First-principles data

We ran r2SCAN+rVV10 on Y-doped wurtzite Al<sub>0.67</sub>Sc<sub>0.33</sub>N with Y on 8.33% of cation sites ((0001) film at +2% biaxial strain, one quasi-random Al28Sc16Y4N48 cell, single domain) (remark: not checked against measurements) and found that its elastic stiffness constant C<sub>11</sub> is 266 GPa, its elastic stiffness constant C<sub>12</sub> is 141 GPa, its elastic stiffness constant C<sub>13</sub> is 130 GPa, its elastic stiffness constant C<sub>33</sub> is 155 GPa and its elastic stiffness constant C<sub>44</sub> is 111 GPa.
When Y-doped wurtzite AlN with Y on 16.7% of cation sites ((0001) film at -1% biaxial strain, one quasi-random Al40Y8N48 cell, single domain) is calculated with GGA-PBEsol (remark: not checked against measurements), the elastic stiffness constant C<sub>11</sub> is 307 GPa, the elastic stiffness constant C<sub>12</sub> is 145 GPa, the elastic stiffness constant C<sub>13</sub> is 121 GPa, the elastic stiffness constant C<sub>33</sub> is 284 GPa and the elastic stiffness constant C<sub>44</sub> is 83 GPa.
We ran GGA-PBEsol on ZrO<sub>2</sub> (polar orthorhombic Pca2₁) doped with Mg on 3.12% of the cation sublattice and charge-balanced by vacancies on 1.56% of O sites ((111) film at -3% biaxial strain, one quasi-random Zr31MgO63 cell, single domain, axis 1 the long one and 3 along the polarization as counted from fluorite) (remark: not checked against measurements) and found that its elastic stiffness constant C<sub>11</sub> is 406 GPa, its elastic stiffness constant C<sub>22</sub> is 382 GPa, its elastic stiffness constant C<sub>33</sub> is 356 GPa, its elastic stiffness constant C<sub>23</sub> is 131 GPa, its elastic stiffness constant C<sub>13</sub> is 139 GPa and its elastic stiffness constant C<sub>12</sub> is 178 GPa.
When Y-doped wurtzite GaN with Y on 16.7% of cation sites (stress-free, one quasi-random Ga40Y8N48 cell, single domain) is calculated with GGA-PBEsol (remark: not checked against measurements), the elastic stiffness constant C<sub>11</sub> is 274 GPa, the elastic stiffness constant C<sub>12</sub> is 127 GPa, the elastic stiffness constant C<sub>13</sub> is 110 GPa, the elastic stiffness constant C<sub>33</sub> is 267 GPa and the elastic stiffness constant C<sub>44</sub> is 72 GPa.
When wurtzite GaN with 8.33% Mg and 8.33% Si on the cation sublattice ((0001) film at 0% biaxial strain, one quasi-random Ga40Mg4Si4N48 cell, single domain) is calculated with DFT-LDA (remark: not checked against measurements), the elastic stiffness constant C<sub>11</sub> is 353 GPa, the elastic stiffness constant C<sub>12</sub> is 135 GPa, the elastic stiffness constant C<sub>13</sub> is 101 GPa, the elastic stiffness constant C<sub>33</sub> is 384 GPa and the elastic stiffness constant C<sub>44</sub> is 93 GPa.
We ran DFT-LDA on wurtzite GaN with Mg on 16.7% of the cation sites and Ti on 16.7% of the cation sites (stress-free, one quasi-random Ga32Mg8Ti8N48 cell, single domain) (remark: not checked against measurements) and found that its elastic stiffness constant C<sub>11</sub> is 303 GPa, its elastic stiffness constant C<sub>12</sub> is 137 GPa, its elastic stiffness constant C<sub>13</sub> is 115 GPa, its elastic stiffness constant C<sub>33</sub> is 290 GPa and its elastic stiffness constant C<sub>44</sub> is 78 GPa.
We ran DFT-LDA on polar orthorhombic (Pca21) HfO2 with La on 6.25% of the cation sites and compensating vacancies on 1.56% of the O sites ((111) film at -1% biaxial strain, one quasi-random Hf30La2O63 cell, single domain, axis 1 the long one and 3 along the polarization as counted from fluorite) (remark: not checked against measurements) and found that its elastic stiffness constant C<sub>11</sub> is 409 GPa, its elastic stiffness constant C<sub>22</sub> is 384 GPa, its elastic stiffness constant C<sub>33</sub> is 380 GPa, its elastic stiffness constant C<sub>23</sub> is 138 GPa, its elastic stiffness constant C<sub>13</sub> is 139 GPa and its elastic stiffness constant C<sub>12</sub> is 170 GPa.
We ran GGA-PBEsol on wurtzite AlN with 16.7% In and 16.7% Y on the cation sublattice (stress-free, one quasi-random Al32In8Y8N48 cell, single domain) (remark: not checked against measurements) and found that its elastic stiffness constant C<sub>11</sub> is 270 GPa, its elastic stiffness constant C<sub>12</sub> is 128 GPa, its elastic stiffness constant C<sub>13</sub> is 111 GPa, its elastic stiffness constant C<sub>33</sub> is 257 GPa and its elastic stiffness constant C<sub>44</sub> is 75 GPa.
We ran GGA-PBEsol on Lu,Ta-codoped polar orthorhombic HfO<sub>2</sub> (Pca2₁) with 12.5% Lu and 12.5% Ta on the cation sites (stress-free, one quasi-random Hf24Lu4Ta4O64 cell, single domain, axis 1 the long one and 3 along the polarization as counted from fluorite) (remark: not checked against measurements) and found that its elastic stiffness constant C<sub>11</sub> is 368 GPa, its elastic stiffness constant C<sub>22</sub> is 384 GPa, its elastic stiffness constant C<sub>33</sub> is 372 GPa, its elastic stiffness constant C<sub>23</sub> is 128 GPa, its elastic stiffness constant C<sub>13</sub> is 112 GPa and its elastic stiffness constant C<sub>12</sub> is 145 GPa.
When ZrO<sub>2</sub> (polar orthorhombic Pca2₁) doped with Y on 12.5% of the cation sublattice and charge-balanced by vacancies on 3.12% of O sites ((111) film at +2% biaxial strain, one quasi-random Zr28Y4O62 cell, single domain, axis 1 the long one and 3 along the polarization as counted from fluorite) is calculated with r2SCAN+rVV10 (remark: not checked against measurements; the polar phase is strongly distorted; a more distorted form of the stress-free polar phase is lower), the elastic stiffness constant C<sub>11</sub> is 270 GPa, the elastic stiffness constant C<sub>22</sub> is 347 GPa, the elastic stiffness constant C<sub>33</sub> is 360 GPa, the elastic stiffness constant C<sub>23</sub> is 117 GPa, the elastic stiffness constant C<sub>13</sub> is 80 GPa and the elastic stiffness constant C<sub>12</sub> is 106 GPa.
We ran r2SCAN meta-GGA on wurtzite GaN doped with Si (18.8% of cation sites), charge-compensated by cation vacancies (6.25% of cation sites) (stress-free, one quasi-random Ga36Si9N48 cell, single domain) (remark: not checked against measurements) and found that its elastic stiffness constant C<sub>11</sub> is 346 GPa, its elastic stiffness constant C<sub>12</sub> is 121 GPa, its elastic stiffness constant C<sub>13</sub> is 87 GPa, its elastic stiffness constant C<sub>33</sub> is 372 GPa and its elastic stiffness constant C<sub>44</sub> is 96 GPa.
When polar orthorhombic (Pca21) ZrO2 with Er on 6.25% of the cation sites and compensating vacancies on 1.56% of the O sites ((001) film at +2% biaxial strain, one quasi-random Zr30Er2O63 cell, single domain, axis 1 the long one and 3 along the polarization as counted from fluorite) is calculated with r2SCAN meta-GGA (remark: not checked against measurements), the elastic stiffness constant C<sub>11</sub> is 209 GPa, the elastic stiffness constant C<sub>22</sub> is 342 GPa, the elastic stiffness constant C<sub>33</sub> is 339 GPa, the elastic stiffness constant C<sub>23</sub> is 105 GPa, the elastic stiffness constant C<sub>13</sub> is 62 GPa and the elastic stiffness constant C<sub>12</sub> is 60 GPa.
We ran r2SCAN+rVV10 on polar orthorhombic (Pca21) Hf0.5Zr0.5O2 with Ga on 12.5% of the cation sites and compensating vacancies on 3.12% of the O sites ((111) film at 0% biaxial strain, one quasi-random Hf14Zr14Ga4O62 cell, single domain, axis 1 the long one and 3 along the polarization as counted from fluorite) (remark: not checked against measurements) and found that its elastic stiffness constant C<sub>11</sub> is 320 GPa, its elastic stiffness constant C<sub>22</sub> is 363 GPa, its elastic stiffness constant C<sub>33</sub> is 371 GPa, its elastic stiffness constant C<sub>23</sub> is 126 GPa, its elastic stiffness constant C<sub>13</sub> is 93 GPa and its elastic stiffness constant C<sub>12</sub> is 126 GPa.
When HfO<sub>2</sub> (polar orthorhombic Pca2₁) doped with Ca on 3.12% of the cation sublattice and charge-balanced by vacancies on 1.56% of O sites ((001) film at -1% biaxial strain, one quasi-random Hf31CaO63 cell, single domain, axis 1 the long one and 3 along the polarization as counted from fluorite) is calculated with r2SCAN+rVV10 (remark: not checked against measurements), the elastic stiffness constant C<sub>11</sub> is 431 GPa, the elastic stiffness constant C<sub>22</sub> is 406 GPa, the elastic stiffness constant C<sub>33</sub> is 413 GPa, the elastic stiffness constant C<sub>23</sub> is 141 GPa, the elastic stiffness constant C<sub>13</sub> is 135 GPa and the elastic stiffness constant C<sub>12</sub> is 180 GPa.
We ran GGA-PBEsol on wurtzite Zn0.67Mg0.33O with S on 2.08% of the anion sites (stress-free, one quasi-random Zn32Mg16O47S cell, single domain) (remark: not checked against measurements) and found that its elastic stiffness constant C<sub>11</sub> is 194 GPa, its elastic stiffness constant C<sub>12</sub> is 113 GPa, its elastic stiffness constant C<sub>13</sub> is 100 GPa, its elastic stiffness constant C<sub>33</sub> is 186 GPa and its elastic stiffness constant C<sub>44</sub> is 40 GPa.
When La-doped wurtzite Al<sub>0.75</sub>Sc<sub>0.25</sub>N with La on 4.17% of cation sites (stress-free, one quasi-random Al34Sc12La2N48 cell, single domain) is calculated with DFT-LDA (remark: not checked against measurements), the elastic stiffness constant C<sub>11</sub> is 298 GPa, the elastic stiffness constant C<sub>12</sub> is 149 GPa, the elastic stiffness constant C<sub>13</sub> is 130 GPa, the elastic stiffness constant C<sub>33</sub> is 236 GPa and the elastic stiffness constant C<sub>44</sub> is 90 GPa.
When wurtzite Al<sub>0.67</sub>Sc<sub>0.33</sub>N doped with Hf (6.25% of cation sites), charge-compensated by cation vacancies (2.08% of cation sites) (stress-free, one quasi-random Al28Sc16Hf3N48 cell, single domain) is calculated with r2SCAN+rVV10 (remark: not checked against measurements), the elastic stiffness constant C<sub>11</sub> is 288 GPa, the elastic stiffness constant C<sub>12</sub> is 151 GPa, the elastic stiffness constant C<sub>13</sub> is 131 GPa, the elastic stiffness constant C<sub>33</sub> is 189 GPa and the elastic stiffness constant C<sub>44</sub> is 103 GPa.
When wurtzite AlN with Y on 8.33% of the cation sites, with the dopants filling adjacent basal planes in turn (stress-free, Al44Y4N48 cell, single domain) is calculated with GGA-PBEsol (remark: not checked against measurements), the elastic stiffness constant C<sub>11</sub> is 332 GPa, the elastic stiffness constant C<sub>12</sub> is 130 GPa, the elastic stiffness constant C<sub>13</sub> is 114 GPa, the elastic stiffness constant C<sub>33</sub> is 306 GPa and the elastic stiffness constant C<sub>44</sub> is 90 GPa.
When wurtzite AlN with 16.7% Mg and 8.33% Ta on the cation sublattice (stress-free, one quasi-random Al36Mg8Ta4N48 cell, single domain) is calculated with GGA-PBEsol (remark: not checked against measurements), the elastic stiffness constant C<sub>11</sub> is 316 GPa, the elastic stiffness constant C<sub>12</sub> is 130 GPa, the elastic stiffness constant C<sub>13</sub> is 111 GPa, the elastic stiffness constant C<sub>33</sub> is 260 GPa and the elastic stiffness constant C<sub>44</sub> is 95 GPa.
When wurtzite GaN with 12.5% Be and 12.5% Si on the cation sublattice (stress-free, one quasi-random Ga36Be6Si6N48 cell, single domain) is calculated with GGA-PBEsol (remark: not checked against measurements), the elastic stiffness constant C<sub>11</sub> is 359 GPa, the elastic stiffness constant C<sub>12</sub> is 126 GPa, the elastic stiffness constant C<sub>13</sub> is 92 GPa, the elastic stiffness constant C<sub>33</sub> is 380 GPa and the elastic stiffness constant C<sub>44</sub> is 98 GPa.
When polar orthorhombic ZrO<sub>2</sub> with Ce substituting for 6.25% of the cations ((001) film at -2% biaxial strain, one quasi-random Zr30Ce2O64 cell, single domain, axis 1 the long one and 3 along the polarization as counted from fluorite) is calculated with r2SCAN meta-GGA (remark: not checked against measurements), the elastic stiffness constant C<sub>11</sub> is 418 GPa, the elastic stiffness constant C<sub>22</sub> is 389 GPa, the elastic stiffness constant C<sub>33</sub> is 404 GPa, the elastic stiffness constant C<sub>23</sub> is 149 GPa, the elastic stiffness constant C<sub>13</sub> is 134 GPa and the elastic stiffness constant C<sub>12</sub> is 187 GPa.
We ran DFT-LDA on wurtzite Al0.75Sc0.25N with O on 6.25% of the anion sites and compensating vacancies on 2.08% of the cation sites (stress-free, one quasi-random Al35Sc12N45O3 cell, single domain) (remark: not checked against measurements) and found that its elastic stiffness constant C<sub>11</sub> is 312 GPa, its elastic stiffness constant C<sub>12</sub> is 150 GPa, its elastic stiffness constant C<sub>13</sub> is 126 GPa, its elastic stiffness constant C<sub>33</sub> is 234 GPa and its elastic stiffness constant C<sub>44</sub> is 97 GPa.
We ran GGA-PBEsol on Si,Ti-codoped polar orthorhombic HfO<sub>2</sub> (Pca2₁) with 3.12% Si and 3.12% Ti on the cation sites (stress-free, one quasi-random Hf30SiTiO64 cell, single domain, axis 1 the long one and 3 along the polarization as counted from fluorite) (remark: not checked against measurements) and found that its elastic stiffness constant C<sub>11</sub> is 303 GPa, its elastic stiffness constant C<sub>22</sub> is 363 GPa, its elastic stiffness constant C<sub>33</sub> is 374 GPa, its elastic stiffness constant C<sub>23</sub> is 119 GPa, its elastic stiffness constant C<sub>13</sub> is 87 GPa and its elastic stiffness constant C<sub>12</sub> is 107 GPa.
When HfO<sub>2</sub> (polar orthorhombic Pca2₁) doped with Gd on 6.25% of the cation sublattice and charge-balanced by vacancies on 1.56% of O sites ((001) film at +2% biaxial strain, one quasi-random Hf30Gd2O63 cell, single domain, axis 1 the long one and 3 along the polarization as counted from fluorite) is calculated with r2SCAN meta-GGA (remark: not checked against measurements), the elastic stiffness constant C<sub>11</sub> is 189 GPa, the elastic stiffness constant C<sub>22</sub> is 355 GPa, the elastic stiffness constant C<sub>33</sub> is 347 GPa, the elastic stiffness constant C<sub>23</sub> is 102 GPa, the elastic stiffness constant C<sub>13</sub> is 49 GPa and the elastic stiffness constant C<sub>12</sub> is 54 GPa.